bilayer of GaSe-type Ga2SeTe (Se-Ga-Ga-Te from the bottom) on ZrSe2 in AbC AbbA stacking, anion positions in capital letters, lowest plane first, strained to remove the lattice mismatch / rev-vdW-DF2 (remark: not checked against measurements; rough, as the gap is nearly or fully closed) / calculated energy band gap 0.05 eV